crystal, theory, remark, energy of substitutional S relative to the lowest-energy S configuration there [eV], ΔE(S_Cu–V_Cu) vs. the lowest-energy S configuration there [eV], relative stability of the S interstitial/interstitialcy (energy above the lowest-energy S state there) [eV]
S diffusion along the Σ3 (111)[1-10] symmetric tilt grain boundary in fcc Cu, RPBE, the same calculation in r2SCAN missed its lab check, 0.00, 0.62, 1.55